Simulation summary

With r2SCAN, we obtain for Al3InSe4 (No. 221) (+0.8% strain applied along the [110] axis) (remark: doubtful) an electronic DOS in a window of about ±0.2 eV centered on the Fermi energy of 0.466 states/eV per atom.
Calculations on ZrGa2In (No. 123) with LDA (remark: doubtful) yield a ⟨v_F⟩ of 6.423 10⁵ m/s.
Calculations on HfSiO4 (I41/amd) (+1.5% uniaxial strain along [001], other dimensions held) with HSE06+BSE yield a binding energy of the lowest Q = 0 exciton of 1.008 eV, an excitation energy of the lowest-lying bright excitonic state of 6.535 eV and a refractive index n at 589 nm with electron-hole interaction of 2.018.
Calculations on Mg2Hg2S2SeTe (No. 8) with PBEsol+D3(BJ) yield an energy of mixing ΔE_mix (reference states: Hg4S2SeTe and Mg4S2SeTe, both in space group Cm) of 7.655 meV atom⁻¹.
With PBEsol, we obtain for OsGaAl (No. 107) an average volume per atom of 13.8 Å3/atom.
Calculations on PdInSn (F-43m) with MS-B86bl yield an average volume per atom of 22.0 Å3/atom.
With LAK, we obtain for ZnIn2Te4 (No. 111) a calculated energy gap of 1.19 eV. As measured, ZnIn2Te4 (I-4) has a band gap of 1.4 eV (indirect, photoconductivity).
With TM, we obtain for InGaNAs (No. 6) an electronic DOS in a window of about ±0.2 eV centered on the Fermi energy of 0.178 states/eV per atom.